First-principles data

1. orthorhombic Ba4(CN2)N2 (Pnma), Ag interstitial (Ag_i): r²SCAN effective volume of one added silver atom 59.0 Å³, ΔM_tot of the cell on adding one Ag atom 0.00 Bohr magnetons
2. La2Sc2O5 (Imma), interstitial Ag: r²SCAN effective volume of one added silver atom 32.2 Å³, ΔM_tot of the cell on adding one Ag atom 1 Bohr magnetons